{"compound": "Cd2Ir2O7", "space_group": "Fd-3m, cubic", "method": "PBEsol", "ρ [g/cm^3]": 9.31, "energy relative to the most stable decomposition products [meV per atom]": -78, "DOS(EF) [per eV per atom]": 0.79}
{"compound": "rock salt LaO", "space_group": "Fm-3m, cubic", "experiment": "band gap 0 eV (NaCl type, metallic, no gap)", "method": "r2SCAN", "calculated band gap [eV]": 0.00}